AM05+U predicts that tetragonal ordered ZnS0.25Se0.5Te0.25 (space group No. 121) (-3% uniaxial strain along [001]) has an E(ε) − E(0) of 3.122 meV/atom and a uniaxial stress (tension positive) of -1.438 GPa.